Calculated properties

| Crystal | Method | Remark | Specific resistance [fΩ m²] | Mean electron reflectance [%] | Landauer conductance per unit area [×10¹⁵ S/m²] |
|---|---|---|---|---|---|
| (21-33) twin GB in MoP (WC prototype) | LAK + Landauer transport | the same calculation in r2SCAN missed its lab check on pure metals' clean boundaries | 2.41 | 62.1 | 0.2577 |